First-principles data

formula & space group & theory & hole-band spin splitting [meV] & energy separation of the spin-split conduction bands [meV] \\
\hline
I1 Na1 O6 Pd1 & No. 149 & r²SCAN + SOC & 86 & 9 \\